We ran r²SCAN+rVV10 on the reaction AsH3(g) → AsH2* + H* (dissociative adsorption; AsH2 goes to the Ga atom and H to the N atom) at two bonded surface atoms (bare Ga and bare N) on clean GaN(10-10) (1.32 nm² cell) and found that its Bader charge of the reacting Ga atom at the transition state is 1.60 e, its Bader charge of the reacting N atom at the transition state is -1.58 e, its Bader charge of the reacting As atom at the transition state is 0.43 e and its Bader charge of the reacting H atom at the transition state is 0.10 e.